Compound & Symmetry & Functional & Formation energy [eV/atom] \\
\hline
CaLa2NbO6 & R-3 & r2SCAN & -3.35 \\
AgPd8Sb2 & Immm & r2SCAN & -0.32 \\